Calculated properties

Crystal & Space group & System & Functional & Remark & Result \\
\hline
gas-phase dissociative ionization e⁻ + SH(NMe2) → SH + NMe2⁺ + 2 e⁻ & - & - & ωB97M-V//ωB97X-D3(BJ) & not checked against measurements; a ground state's spin is unsure; the ion is taken intact, though it has a lower isomer & thermochemical threshold at 0 K 11.36 eV \\
Bi_i in amorphous Si3N4 & - & charge +2 e, most stable site in each amorphous cell, cell-averaged & DFT (r2SCAN) & this method missed its lab check; a learned potential made the glass; the guest binds to a flaw of the glass in some cells & first-neighbour distance of the Bi atom 2.27 Å \\
a-Al2O3 with OH coverage of 7.2 nm⁻² & - & surface O atom (bonded to 3 Al; accepting an H bond from O; 2.9 Å below the adsorbate-free surface's top heavy atom) beside intact adsorbed SiMeCl3, adsorbed at an areal density of 0.90/nm² & r2SCAN+rVV10 & one small patch, and a learned potential made the glass; the surface is metastable, as it has a lower form; at best metastable, as a reacted form is lower; a bond of the surface opens & shortest O-Al bond distance 1.79 Å; largest bond length d(O–Al) 1.91 Å; H···A distance as acceptor A in O–H···A 1.70 Å \\
Ti(CH3)Cl2 adsorbate on γ-phase TiAl(110) with Al termination & - & - & r2SCAN+rVV10//rev-vdW-DF2 & the same calculation in rev-vdW-DF2 missed its lab check; the energy of spin polarization is rev-vdW-DF2's; the slab's lower magnetic state isn't used & formation energy relative to Ti(s), CH4(g), HCl(g) and H2(g) -3.74 eV \\
gaseous Rh(OH)⁻ & - & anion of: hydroxorhodium & ωB97M-V//ωB97X-D3(BJ) & a ground state's spin is unsure; spin-contaminated & spin degeneracy of the electronic ground state 2 \\
VSi2 & P6222 & free-standing 0.46 nm diameter [2-1-10] nanowire, 6 atoms per repeat, as V2Si4 & DFT (r2SCAN) & magnetic here, unlike the bulk, perhaps spuriously; its moments gain little, and may vanish with more k-points & maximum atomic magnetic moment 1.81 μ_B; algebraically smallest magnetic moment on any atom (largest moment defined as positive) -1.81 μ_B; signed sum of atomic magnetic moments in the 6-atom cell 0.00 μ_B \\
one oxygen atom incorporated on the silicon sublattice in the outermost plane of the silicon-terminated (021) face of ZrSi2 & - & axes c < a < b, O relaxes off the site & BEEF-vdW on rescaled rev-vdW-DF2 geometries & the same calculation in rev-vdW-DF2 missed its lab check on pure metals & energy to replace one silicon atom with oxygen, using gaseous H2O minus H2 as the source and solid silicon as the sink -0.99 eV; E_seg (vs. equivalent site 5.6 Å deep, negative when this site is preferred) -2.37 eV \\
amorphous In-Ga oxide (In:Ga = 3:1) & - & O atom (of a hydroxyl; neighbours Ga at 1.92 Å (which has 5 O), In at 2.14 Å (6 O), In at 2.25 Å (6 O); H at 1.021 Å; 1.02 Å from the defect) at interstitial H (charge +1; as a hydroxyl; nearest metals Ga at 2.4 Å, In at 2.5 Å, Ga at 2.5 Å, In at 2.5 Å and In at 2.6 Å), 1 eV broadening, energy scale calibrated to ZnO's measured peak & r2SCAN with a full core hole & not checked against measurements; a learned potential made the glass; the structure isn't a minimum in HSE06 & oxygen K-edge photoabsorption cross section at peak 1 of 4 0.72 Mb; O K-edge absorption cross section at the 2nd of 4 peaks 1.26 Mb; O K-edge XANES intensity at the top of peak 3 of 4 (as a cross section) 0.47 Mb; peak absorption cross section σ_peak at the oxygen K edge (4th peak out of 4) 0.51 Mb \\
the reaction acac* → CH3C(O)CHC(CH2)O* + H* on Al-terminated θ-CuAl2(001) & - & acac: acetylacetonate & RPBE//rev-vdW-DF2 & not checked against measurements; the surface itself rearranges & reaction energy for separately adsorbed reactants and products 0.06 eV \\
Si–Ge hydrolysis (cluster: SiH(GeH3)F-GeH3, model for: SiGe, reagent and solvent: water) & - & 3 additional explicit water molecules, pure water, associative mechanism & ωB97M-V/SMD//B3LYP-D4 & this method missed its lab check; in ωB97M-V/SMD it lies below a neighboring minimum, so is no barrier from that side & first transition-state Gibbs energy referenced to infinitely separated reactants (silicon–oxygen bond formation and 2 hydrogen transfers, 25 °C) 67.2 kJ/mol; ΔG(TS3, H transfer) vs. separated reactants at 25 °C 59.1 kJ/mol \\
polar Pca2₁ phase of ZrO2 with 6.25 cat.% Y and compensating vacancies on 1.56% of O sites & - & ε = +1% (biaxial), (001) film, Zr30Y2O63 SQS supercell, uniform P reversal along the tetragonal-mediated path & DFT (r2SCAN) & the same calculation in r2SCAN+rVV10 missed its lab check; the tetragonal structure is no minimum here, so the path may pass by others; real films switch at far lower fields & intrinsic coercive field for forward switching, from the steepest slope of the energy path 7.2 MV/cm; E_c (intrinsic, max. path slope, backward) 6.1 MV/cm \\
thermal ALD of Ni2Si on Ni-terminated δ-Ni2Si(100) (axes b < a < c) from Ni(iPr-dad)2, then SiH4, then H2 & - & doses: 10 Pa for 2 s then 100 Pa for 10 s then 100 Pa for 10 s, with 5 s purges, iPr-dad: 1,4-diisopropyl-1,4-diazabutadiene & a mean-field microkinetic model on optB88-vdW//rev-vdW-DF2 (worse than guessing on published processes) & this model missed its lab check; growth from the precursor alone may be false; the model has no sink for the precursor's carbon, so any that stays limits growth; saturation is unsure, as dense layers rebuild the surface; no growth of Ni2Si, with solid Si3N4 favoured; that may be false, as this functional puts deposition too far uphill & net areal density of Ni atoms added per cycle at 100 °C 0.00 atoms/nm²; net areal density of Si atoms added per cycle at 100 °C 0.00 atoms/nm² \\
N dopant at the O site of amorphous In-Ga-O with cation ratio In:Ga = 1:2 & - & at an O site with original bond lengths of 1.81 and 1.86 Å (Ga–O) and 2.06 Å (In–O), E_F at the CBM, relative to ½N2 and ½O2 & DD-PBE0 & a learned potential made the glass; not checked against measurements, and a related check on crystals missed; one site in one model & formation energy of the defect in the +1 charge state 6.42 eV; formation energy of the defect in the -1 charge state 3.59 eV \\
O-enriched TiN(001)/monoclinic HfO2(010)/TiN(001) heterostructure (O excess of 7.5 nm⁻²) & - & O atom (bonded to 3 Hf at 2.00 to 2.12 Å; 4.4 Å into the monoclinic HfO2(010) from the electrode's outer plane) in a stack & PBEsol ΔSCF on r2SCAN geometries & atoms' shifts narrowly missed their lab check; one small model of the interface; the shift's zero is unsure by a few tenths of an eV & O 1s core-electron binding energy shift (ΔCEBE), zeroed at the mean 3 to 5.5 Å from the metal in the monoclinic HfO2(010) layer -0.28 eV; initial-state O 1s CLS vs. the mean line in m-HfO2(010) 3–5.5 Å from the metal -0.26 eV; final-state (screening) contribution to the O 1s binding energy shift with respect to the average in monoclinic HfO2(010) at 3–5.5 Å from the metal -0.02 eV \\
pristine Co(0001) & - & reaction MoO2Cl2 → MoOCl2* + O* at a full inhibitor layer of aniline (bound by aniline → C6H6N* + ½ H2; 2.0 per nm²), less one molecule per cell,, surface cell area 1.47 nm², p = 10 Pa & transition-state theory on rev-vdW-DF2//r2SCAN+rVV10 & not checked against measurements; no saddle was found; the inhibitors move aside, over an unknown barrier; the product can fall back, so it assumes a further step that takes 1 s; the products lie above the transition state; with estimated vibrations & log₁₀ of the net reaction rate per surface site (s⁻¹) at 250 °C, side reactions ignored -6.8; log₁₀ of the net reaction rate per surface site (s⁻¹) at 400 °C, side reactions ignored -5.3; log₁₀ of the net reaction rate per surface site (s⁻¹) at 550 °C, side reactions ignored -4.3 \\
gas-phase dissociative ionization e⁻ + SbCl2(OMe) → SbCl(OMe) + Cl⁺ + 2 e⁻ & - & - & ωB97M-V//ωB97X-D3(BJ) & not checked against measurements & thermochemical threshold at 0 K 16.54 eV \\
NH2/OH/NH-terminated amorphous Si2N2O (1.7, 3.4 and 3.4 groups/nm², respectively) & - & reaction aniline → NHPh* + H* (by N-H scission, opening one of the surface's Si-N bonds), 1.18 nm² surface unit cell & r2SCAN+rVV10 & its edge-sharing tetrahedra may be unusually reactive; one patch of a glass that a learned potential made; the slab has a lower form & length of the new H-N bond in the product 1.02 Å; length of the new N-Si bond in the product 1.72 Å \\
nitrogen adatom layer on the silicon-terminated (111) surface of TiSi2 in the C54 structure & - & 1.36 nm² surface supercell & RPBE//rev-vdW-DF2 & not checked against measurements & mean reaction energy per adsorbate for forming the adlayer from N2(g), at 0.7 nm⁻² -0.70 eV; mean reaction energy per adsorbate for forming the adlayer from N2(g), at 2.2 nm⁻² -0.80 eV; mean reaction energy per adsorbate for forming the adlayer from N2(g), at 4.4 nm⁻² -0.83 eV \\
RuO4 adsorbate on a hydroxylated TiO2(001) anatase surface with a terminal OH coverage of 4.7 per nm² & - & molecular adsorbate, areal density 0.78 nm⁻² & rev-vdW-DF2//r2SCAN+rVV10 & not checked against measurements; the real surface's reconstruction is left out & binding energy to the surface (negative if bound) -0.38 eV \\
Zn0.67Mg0.33O (wurtzite), Sn content 2.08% of cation sites, compensating cation vacancies 2.08% of cation sites & - & relaxed lattice parameters and positions (zero stress), one Zn30Mg16SnO48 SQS, no configurational averaging & r2SCAN+rVV10 & - & volume per cation 23.47 Å³; unit-cell c/a ratio 1.558; average internal structural parameter u 0.3945 \\
pristine Cu(111) & - & reaction SiMe(NMe2)3 → C7H20N3Si* + H* (by C-H scission; SiMe(NMe2)3 = tris(dimethylamino)(methyl)silane), 0.88 nm² surface unit cell & r2SCAN+rVV10 & this method missed its lab check on barriers & reaction barrier from the adsorbed state 0.91 eV; E_TS − E(separated reactants) -0.10 eV \\
O-substituted wurtzite Al0.75Sc0.25N (anion-site fraction 6.25%) with compensating cation vacancies (cation-site fraction 2.08%) & - & film orientation (0001), -2% biaxial strain, Al35Sc12N45O3 simulation cell, one quasi-random structure & DFT (r2SCAN) & not checked against measurements & piezoelectrically stiffened longitudinal sound velocity along the c axis 9.78 km s⁻¹ \\
orthorhombic AlPdY & - & structure optimized with r2SCAN, axes chosen so that c > a > b & DFT (PBEsol) & - & average Fermi velocity 4.57 ×10⁵ m/s \\
hcp Ru (11-23)[1-100] symmetrical tilt grain boundary containing Co & - & substituted for Ru, areal solute concentration 3.63 atoms/nm² & DFT (LDA) & the solute changed the boundary's structure; the functionals differ on the solute's moment & moment on the Co solute atom 0.62 μ_B \\
bare Ir(111) & - & reaction B2H6 → H* + B2H5* (dissociative adsorption), 1.02 nm² cell & RPBE//r2SCAN+rVV10 & not checked against measurements; other bonds change too & reaction energy from separated reactants to product -1.64 eV \\
Cu2O(100) with 5.6 bridging OH per nm² (a model of copper's native oxide) & - & reaction HfCpCl3 → Hf(C5H5)Cl2* + Cl* (with one of the surface's OH pulled off it and onto the Hf, so that the unit has no bond to the surface; HfCpCl3 = trichloro(cyclopentadienyl)hafnium), 1.43 nm² cell & optB88-vdW//r2SCAN+rVV10 & r2SCAN+rVV10 missed its lab check on barriers; an approximate top, which may be no true saddle & E_TS − E(separated reactants) -1.18 eV \\
reaction Co(CO)3(NO)(g) + 2 SiH3CH3(g) → CoSi2(s) + HCN(g) + 4 CO(g) + 11/2 H2(g) & - & - & r2SCAN+rVV10//rev-vdW-DF2 & this method missed its lab check, putting depositions too far uphill & ΔE_elec of reaction 3.67 eV; reaction free energy ΔG(T = 200 °C, p_i = 1 bar for each gas) -1.52 eV; reaction free energy ΔG(T = 300 °C, p_i = 1 bar for each gas) -2.43 eV; reaction free energy ΔG(T = 400 °C, p_i = 1 bar for each gas) -3.35 eV \\
the gas-phase ligand exchange WH2Cp2 + AlH3 → WH3Cp + AlH2Cp & - & - & ωB97X-D3(BJ) & a ground state's spin is unsure & Δ_rS(298 K, 1 bar) 89.1 J/(mol K); ΔZPVE from reactants to products -8.5 kJ/mol \\
clean silicon (001) 2×1 surface with SB steps of the rebonded type & - & reaction AsH3(g) → AsH2* + H* (dissociative adsorption) at two neighbouring rebonded atoms at a step's foot (bare Si and bare Si), surface cell area 4.73 nm² & r2SCAN+rVV10 & not checked against measurements; the steps were kept buckled, though a level form with spins is lower in some methods & adsorption energy before reaction (negative if bound) -0.49 eV \\
monoclinic hafnium dioxide & P21/c, No. 14 & Al–N complex (Al_Hf–N_O), charge +3, spin 1/2, on the O site with 3 Hf at a mean 2.08 Å, about C1 symmetry, nucleus: Hf with 7 O at 2.02 to 2.38 Å, 3.36 Å from the atom with the most spin & hybrid DFT (HSE06) & the isotropic part lacks core polarization & A_iso(¹⁷⁷Hf) 6.62 MHz; ¹⁷⁷Hf dipolar HFC A_dip (A∥ = A_iso + 2A_dip) 0.84 MHz \\
Mg/Ta co-substituted wurtzite GaN with cation-site fractions of 4.17% Mg and 2.08% Ta & - & zero external stress, random alloy modelled by one Ga45Mg2TaN48 SQS, no domain walls & r2SCAN+rVV10 & - & electronic (clamped-ion) part of the piezoelectric coefficient e33 -0.86 C/m2; internal-strain part of the piezoelectric stress constant e33 1.71 C/m2; clamped-ion elastic constant C33 452 GPa \\
NiSi (nickel monosilicide) & Pnma, No. 62 & W atom occupying a Si lattice site & DFT (PBEsol) & not checked against measurements & formation energy relative to the most stable W site in the extreme Ni-rich limit, where a native defect has zero formation energy 0.00 eV; formation energy relative to the most stable W site in the extreme Si-rich limit, where a native defect has zero formation energy 4.02 eV; relative formation energy of W (most stable site = 0) at chemical potentials midway between the two limits 1.95 eV \\